Ba2Pd6CuP (R-3m), (11-20) surface, slab thickness = 10.2 Å by LDA (remark: doubtful: it includes the strain energy of another functional's geometry) → surface energy σ 1.28 J/m^2